First-principles data

Crystal	Case	Theory	Remark	Ru 3d5/2 core-level binding energy relative to EF (calibrated against one experimental peak) [eV]	XPS chemical shift of Ru 3d5/2 from the substrate component [eV]
clean (0001) surface of ruthenium	surface Ru atom (bonded to 9 Ru, and to C of the adsorbate; level with the adsorbate-free surface's top heavy atom) beside the adsorbed product of the step Ru(EtCp)2 → Ru(EtCp)* + EtCp*, coverage 0.99 per nm²	PBEsol ΔSCF on r2SCAN+rVV10 geometries	its lab check passed, but had no case like this; the product may have lower forms	279.75	-0.25